Computed values

| formula | space group | method | remark | result |
|---|---|---|---|---|
| Na3Y(CO3)3 | Ama2 | r2SCAN meta-GGA | signs depend on the cell's orientation | piezoelectric stress coefficient (e15) -0.10 C/m²; piezoelectric stress coefficient (e24) -0.27 C/m²; piezoelectric stress coefficient (e31) -0.16 C/m²; piezoelectric stress coefficient (e32) -0.28 C/m²; piezoelectric stress coefficient (e33) 0.07 C/m² |
| BaCa2Y6O12 | P-6 | r2SCAN meta-GGA | signs depend on the cell's orientation | piezoelectric stress coefficient (e11) -0.05 C/m²; piezoelectric stress coefficient (e22) 0.22 C/m² |
| Ga2SnO4 | Ama2 | r2SCAN meta-GGA | signs depend on the cell's orientation | piezoelectric stress coefficient (e15) 1.05 C/m²; piezoelectric stress coefficient (e24) 1.03 C/m²; piezoelectric stress coefficient (e31) 0.65 C/m²; piezoelectric stress coefficient (e32) 0.60 C/m²; piezoelectric stress coefficient (e33) 0.32 C/m² |
| rhombohedral cesium lead fluoride | - | r2SCAN meta-GGA | signs depend on the cell's orientation | piezoelectric stress coefficient (e15) 0.34 C/m²; piezoelectric stress coefficient (e22) 0.61 C/m²; piezoelectric stress coefficient (e31) 0.59 C/m²; piezoelectric stress coefficient (e33) 0.05 C/m² |